DFT results

| Crystal | Case | Theory | Remark | Result |
|---|---|---|---|---|
| slab of AlN(10-10) with one OH adsorbed at each top-layer Al site and one H at each top-layer N site | etch step *Al + *NH2 + HBr(g) → *Al-Br + NH3(g) (HBr turning NH2 into NH3; once the site has reacted with 1 HBr), 0.93 nm² supercell | r2SCAN+rVV10 | the surface is metastable, as it has a lower form | shift in the out-of-plane dipole per cell relative to the pre-step surface (positive toward vacuum, after reaction and loss of any volatile product) 0.03 e Å |
| bare monoclinic-phase HfO2(-111) | reaction SiH3* → SiH2* + H* (further dissociation; following SiH3(NiPr2) → SiH3* + NiPr2*; the grafted Si is bonded to one O of the surface), 1.31 nm² surface cell | r2SCAN+rVV10 | - | dipole change Δp along the outward normal, adsorbed products vs. surface before the step -0.01 e Å |
| Si(110) with a monolayer of F (one on each outermost Si atom) | etch step F2(g) → F (on a further Si) + F (on the site's neighbour Si), with the surface's Si-Si parted (the first reaction of F2 near the Si-Si chain bond of (*Si)(*SiF)2SiF), 1.25 nm² supercell | r2SCAN+rVV10 | - | change in surface-normal dipole per cell at the TS vs. the pre-reaction surface (outward positive) -0.06 e Å; Δμz per cell (surface with adsorbed products − initial surface, z pointing out of the surface) -0.04 e Å |
| NH2/NH-terminated β-Si3N4(10-10) (4.5 NH2/nm², 4.5 NH/nm²) | etch step (*N)Si(OH)3 + H2O(g) + H2O(g) → *NH + H2O(g) + Si(OH)4(g) (H2O breaking the last Si-N back bond, with a second H2O as the proton's relay; once the site has reacted with 2 H2O; the site also has a dative bond to *NH2), 1.32 nm² supercell | r2SCAN+rVV10 | - | shift in the out-of-plane dipole per cell relative to the pre-step surface (positive toward vacuum, after reaction and loss of any volatile product) 0.24 e Å |
| Si0.5Ge0.5(100)-(2×1), with one H on each dimer atom | etch step (*Ge)GeH3 → *GeH + GeH2(g) (GeH2 leaving; once the site has reacted with 2 H2), 1.22 nm² cell | r2SCAN+rVV10 | one random arrangement of the alloy; the saddle covers only part of the step | change in surface-normal dipole per cell at the TS vs. the pre-reaction surface (outward positive) -0.06 e Å; partial atomic charge (Hirshfeld) of the reacting H in the transition structure -0.06 e |
| wurtzite ZnO(10-10) fluorinated to 11.9 F nm⁻² | etch step *ZnF + *O + HF(g) + HF(g) → *ZnF-F + *O-H + HF(g), where F is shared with Zn and Zn (HF splitting its H-F bond over ZnF and O, with a second HF as the proton's relay), before the step the site Zn has bonds of 1.88, 1.93 and 1.99 (to O) and 2.05 Å (to F), 1.34 nm² slab cell | r2SCAN+rVV10 | the surface is metastable, as it has a lower form | shift in the out-of-plane dipole per cell relative to the pre-step surface (positive toward vacuum, after reaction and loss of any volatile product) 0.16 e Å |
| otherwise clean AlAs(110) surface | reaction SiH3* → SiH2* + H* (decomposition of an adsorbed fragment; the group's H moves to a surface Al atom that is two bonds from its site, and its Si atom bonds to a surface As atom that is three or more bonds from its site) at two bonded surface atoms (Al-SiH3 and As-H), 1.36 nm² surface cell | r2SCAN+rVV10 | - | out-of-plane dipole moment change per cell from the starting surface to the transition state (outward positive) 0.18 e Å; dipole change Δp along the outward normal, adsorbed products vs. surface before the step 0.16 e Å |
| amorphous Si2N2O with 1.7 × 10¹⁴ NH2/cm², 3.4 × 10¹⁴ OH/cm² and 3.4 × 10¹⁴ NH/cm² | etch step (*O)2Si(OH)2 + H2O(g) → (*O)Si(OH)3 + *OH (H2O breaking the Si-O back bond; once the site has reacted with 1 H2O), Si site, reactant r(Si-O) = 1.60, 1.63, 1.63, 1.63 Å, rupture of the 1.60 Å bond, A_cell = 1.18 nm² | r2SCAN+rVV10 | its edge-sharing tetrahedra may be unusually reactive; one patch of a glass that a learned potential made; one site of one small amorphous model; the surface is metastable, as it has a lower form | Δμz per cell (surface with adsorbed products − initial surface, z pointing out of the surface) 0.02 e Å |
| Ge(100)-(2×1):Br with one Br per dimer atom | etch step (*Ge)2(*GeBr)GeBr + H2O(g) + H2O(g) → (*Ge)2(*GeBr)Ge(OH) + HBr(g) + H2O(g) (H2O replacing Br, with a second H2O as the proton's relay), 1.28 nm² supercell | r2SCAN+rVV10 | the saddle may be that of another motion | change in surface-normal dipole per cell at the TS vs. the pre-reaction surface (outward positive) -0.05 e Å; partial atomic charge (Hirshfeld) of the reacting Ge in the transition structure 0.18 e; partial atomic charge (Hirshfeld) of the reacting Br in the transition structure -0.25 e |
| hydroxylated α-Al2O3(0001) slab carrying 15.3 bridging OH groups per square nanometre | reaction O-H* + (O)2Si(OEt)2* → (O)3Si(OEt)* + EtOH (later ligand exchange; following O-H* + Si(OEt)4 → O-Si(OEt)3* + EtOH and then O-H* + O-Si(OEt)3* → (O)2Si(OEt)2* + EtOH; the grafted Si is bonded to two O of the surface), 1.37 nm² surface cell | r2SCAN+rVV10 | - | shift in the cell's dipole toward the vacuum after the step and purge of any gaseous product, referenced to the pre-step surface -0.24 e Å |
| SiO2(101) surface in the α-cristobalite phase with a silanol number of 4.9 OH/nm² (single silanols) | etch step (*CH2)Si(CH3)3 + HF(g) + H2O(g) → *CH3 + H2O(g) + SiF(CH3)3(g) (HF breaking the last Si-C back bond, with H2O as the proton's relay), 1.63 nm² supercell | r2SCAN+rVV10 | - | shift in the out-of-plane dipole per cell relative to the pre-step surface (positive toward vacuum, after reaction and loss of any volatile product) -0.01 e Å |
| bare diamond(100), with symmetric dimers (2×1) | etch step CHF3(g) → CF2 (near the surface, with no covalent bond to it) + F (on 1 C) + H (on 1 C) (CHF3 breaking its C-F bond), 1.01 nm² cell | r2SCAN+rVV10 | r2SCAN+rVV10's magnetism here may be an artefact | Δμz per cell (surface with adsorbed products − initial surface, z pointing out of the surface) 0.08 e Å |
| (110) face of GaP with no preadsorbed species | etch step *GaBr2 + Br2(g) → *GaBr2-Br + Br (on 1 P), where Br is shared with Ga (Br2 splitting its Br-Br bond; once the site has reacted with 2 Br2), 1.25 nm² supercell | r2SCAN+rVV10 | - | Δμz per cell (surface with adsorbed products − initial surface, z pointing out of the surface) 0.06 e Å |